Simulation summary

Q: What does SevenNet-0 (machine-learned potential) give for a neutral silicon monovacancy (VSi) in Zn2GeSi2O8 (space group P-1) (26-atom simulation cell, with respect to the elemental phases)?
A: The formation energy is 11.9 eV.

Q: What does hybrid DFT (HSE06) give for a neutral rhodium monovacancy (VRh) in RhCo2Al3 (space group P4/mmm) (24-atom simulation cell, with respect to the elemental phases) (remark: doubtful: it includes the strain energy of another functional's geometry)?
A: The formation energy is 2.8 eV.

Task: estimate the hybrid DFT (HSE06) result for a neutral Li-on-Cl antisite in Cs2LiRhCl6 (space group P-3m1) (30-atom cell, from the pure elements).
Answer: formation energy 1.3 eV

Q: What does DFT (r2SCAN) give for a neutral lithium-on-cadmium antisite defect (LiCd) in Rb2LiCdF6 (space group Fm-3m) (40-atom simulation cell, with respect to the elemental phases) (remark: doubtful)?
A: The formation energy is 2.4 eV.